r²SCAN gives an α-molybdenum monoboride(0 0 1) slab (B termination above Mo) a vacuum work function of 4.6 eV.
r²SCAN predicts that a Fe3Pd4(3 1 -1) slab (C2/m) (Fe3Pd4 termination above Fe3Pd4) has a vacuum work function of 4.7 eV.
r²SCAN gives an ordered Hf1.5Ti0.5Sb(1 0 1) slab (Immm) (a half layer of Hf termination above Sb) a vacuum work function of 3.7 eV.
r²SCAN predicts that a ScRu3C(1 0 0) slab (Pm-3m) (Ru2C termination above ScRu) has a vacuum work function of 5.0 eV.
r²SCAN+rVV10 gives a Sr2As(1 0 1) slab (I4/mmm) (a half layer of Sr termination above Sr and As) a vacuum work function of 2.7 eV.
r²SCAN+rVV10 gives a Tb16B4Br23(1 1 0) slab (C2/m) (4 Br (out of 9 Br) termination above 5 Tb) a vacuum work function of 3.6 eV.
r²SCAN predicts that the (0001) face of Hg (mercury) (P6/mmm) (a half layer of Hg termination above 2 Hg) has a vacuum work function of 4.2 eV. In the lab, Hg (solid, R-3m) shows a work function of 4.49 eV.
r²SCAN+rVV10 gives a CdSn2As2(01-12) slab (R-3m) (Sn termination above As) a vacuum work function of 4.3 eV.
r²SCAN gives the (0001) surface of CrNb3S6 (P6322) (ending in 3 S over 3 Nb) a vacuum work function of 6.1 eV.
r²SCAN gives the (0001) surface of ZrCu2P2 (P-3m1) (ending in Cu over P) a vacuum work function of 4.5 eV.
r²SCAN gives an ordered NiGe0.5Si0.5(0 1 1) slab (Pmc2_1) (Ge termination above Ge and 2 Ni) a vacuum work function of 4.9 eV.
r²SCAN gives the (100) surface of PuIr2Si2 (P4/nmm) (ending in PuIr2Si2 over PuIr2Si2) a vacuum work function of 4.2 eV.